{"compound": "Co₆OF₁₁", "space_group": "P1", "method": "r2SCAN+U", "average QTAIM charge of Co [e]": 1.59, "average QTAIM charge of O [e]": -1.05, "average QTAIM charge of F [e]": -0.77}
{"compound": "Ni8Bi8SI", "space_group": "P4", "method": "r²SCAN", "average QTAIM charge of Ni [e]": -0.09, "average QTAIM charge of Bi [e]": 0.26, "average QTAIM charge of S [e]": -0.73, "average QTAIM charge of I [e]": -0.63}